{"formula": "AlSe", "sg": "I4/mcm, #140", "xc": "GGA-PBEsol", "density of states within about 0.2 eV of the Fermi level [states/eV per atom]": 0.083}